PBEsol run on C5Ta3Zr2 (R-3m, #166) finished: formation energy from the elements = -0.79 eV per atom
LDA run on GaCBr (P-3m1) finished: calculated energy band gap = 0.00 eV